DFT results

Compound & Symmetry & System & Method & Remark & Result \\
\hline
oxygen vacancy (V_O) in the vicinity of the β-Ga$_2$O$_3$(-201)/amorphous SiO$_2$ interface & - & z = 5.7 Å into a-SiO$_2$ (z = 0 at interface 1), bonding neighbors: 2 Si & HSE06 & one site in one model; shallow levels aren't counted & stable charge state q for E$_F$ at valence-band maximum of β-Ga$_2$O$_3$ 2 e; lowest-formation-energy charge state, E$_F$ at CBM of β-Ga$_2$O$_3$ 0.00 e \\
aniline adsorbed on bare Re(0001) & - & coverage 0.95 per nm², intact & vdW-DF2 & - & min. d(N–Re), adsorbate N to surface Re 2.47 Å \\
α-SiO$_2$ (quartz) (10-10) with 7.6 vicinal Si–OH per nm² & - & etch step (*O)3SiF + Cl2(g) → (*O)2SiClF + *OCl (Cl2 breaking the Si-O back bond), A$_{cell}$ = 1.31 nm² & transition-state theory on HSE06-D3(BJ)//r2SCAN+rVV10 & r2SCAN+rVV10 missed its lab check on barriers; a lower path may exist; the reference surface relaxed to a lower form & log10 reaction rate (s⁻¹ per free site, from gas, 1 Torr, 25 °C) -62.9; log10 reaction rate (s⁻¹ per free site, from gas, 1 Torr, 250 °C) -34.8; log10 reaction rate (s⁻¹ per free site, from gas, 1 Torr, 600 °C) -19.7; log₁₀[k(25 °C)/s⁻¹] for reaction from the adsorbed complex -58.0; log₁₀[k(250 °C)/s⁻¹] for reaction from the adsorbed complex -28.0; log₁₀[k(600 °C)/s⁻¹] for reaction from the adsorbed complex -11.9 \\
N(CH$_3$)$_2$ adlayer on Al-terminated D0_23 ZrAl$_3$(110) & - & slab cell with a surface area of 1.47 nm² & optB88-vdW//rev-vdW-DF2 & not checked against measurements & adlayer energy of formation normalized per adsorbate, 0.7 adsorbates per nm², reference gases CH$_4$, NH$_3$ and H$_2$ 0.18 eV; adlayer energy of formation normalized per adsorbate, 1.4 adsorbates per nm², reference gases CH$_4$, NH$_3$ and H$_2$ 0.19 eV; adlayer energy of formation normalized per adsorbate, 2.0 adsorbates per nm², reference gases CH$_4$, NH$_3$ and H$_2$ 0.18 eV; adlayer energy of formation normalized per adsorbate, 2.7 adsorbates per nm², reference gases CH$_4$, NH$_3$ and H$_2$ 0.41 eV; adlayer energy of formation normalized per adsorbate, 3.4 adsorbates per nm², reference gases CH$_4$, NH$_3$ and H$_2$ 0.54 eV; adlayer energy of formation normalized per adsorbate, 4.1 adsorbates per nm², reference gases CH$_4$, NH$_3$ and H$_2$ 0.62 eV \\
C1 (CaF2-type) NiSi$_2$ with Mn substituted on Ni sites at the Σ11 (113)[1-10] symmetric tilt grain boundary & - & one impurity atom per 0.72 nm² & PBEsol & not checked against measurements & energy change on moving the solute from a substitutional site in bulk NiSi$_2$ to the most stable segregation site 0.47 eV \\
hexagonal La$_2$O$_3$ & #164 & migration of the Pd interstitial, path: the lowest for long-range travel within one plane, charge +2 & r2SCAN & a rival form or path lies close; not checked against measurements & volume of migration, defined as +∂E$_m$/∂p 7.4 Å3; biaxial strain sensitivity of the activation energy for migration, (001) plane, tension positive 62 meV/%; lowest (signed) strain coefficient of the migration energy among orientations, under uniaxial tension along [100] -21 meV/%; maximum strain derivative of the migration barrier over orientations, uniaxial stress along [100] (tensile strain positive) 44 meV/% \\
rhombohedral AlLaO$_3$ & - & substitutional F impurity at the O site complexed with a substitutional Mg impurity at the Al site, lowest-energy configuration for each charge state & HSE06 & rough, as the host's stress is far from linear; the supercell may bias an open shell's anisotropy; not checked against measurements & CTL (+2/+1) referenced to the valence band edge, cell volume changed hydrostatically by -1.5% 0.068 eV; CTL (+2/+1) referenced to the valence band edge, cell volume changed hydrostatically by +1.5% 0.121 eV; (+2/+1) charge transition level above the VBM at +2% biaxial strain in the (001) plane 0.138 eV; CTL (+2/+1) from the valence band edge at -1% strain, [100] uniaxial loading, most favourable orientation 0.006 eV; CTL (+2/+1) from the valence band edge at +1% strain, [100] uniaxial loading, most favourable orientation 0.079 eV \\
a-Zr$_2$Al$_2$O$_7$ & - & reaction Zr-O + H2 → Zr-H + H-O of one molecule with one Zr-O bond, for one 2.17 Å Zr–O linkage taken as typical, its attacked Zr having 7 bonds to O and its outgoing O having 1 to Al and 2 to Zr, at 97° and 107° to the linkage & transition-state theory on r2SCAN+rVV10 & not checked against measurements; a learned potential made the glass; other bonds change too; may be several orders of magnitude too high; the search is unsure in glasses with a metal; rough, as the saddle's unstable mode wasn't resolved; the attacked bond doesn't fully break; no tunnelling or back reaction & log₁₀ of the elementary-step rate constant in s⁻¹ once the molecule has reached the bond, at 25 °C -16.7; log₁₀ of the pseudo-first-order rate constant per bond in s⁻¹, in equilibrium with gas at 1 bar and 25 °C -34.1 \\